DFT results

Crystal	Space group	Case	Method	Remark	Result
rutile GeO2	P42/mnm	N on O's site next to a vacancy of O, charge +2, spin 1/2, about C2v symmetry, nucleus: Ge with 5 O at 1.85 to 1.87 Å and 1 N at 2.11 Å, 2.11 Å from the atom with the most spin	DD-PBE0 on HSE06 geometries	-	e²qQ/h of ⁷³Ge 20.6 MHz; spin-up minus spin-down electron count in the atom's Voronoi cell -0.006 electrons
coherent, periodic (110) multilayer of perovskite-phase SrTiO3 and CaHfO3	-	1 and 1 cation planes in turn, stress-free, space group Ccc2, pseudocubic axes a ≤ b, single domain at 0 K and fixed strain	LDA	the same calculation in r2SCAN+rVV10 missed its lab check; the cell is polar, so this may be a frozen ferroelectric's response; omits the quantum motion that keeps real SrTiO3 non-polar	mean static relative permittivity 35.0; static dielectric constant perpendicular to the layers 44.4; total (electronic + ionic) dielectric constant along a 41.4; static dielectric constant along b 41.4; static dielectric constant along c 22.2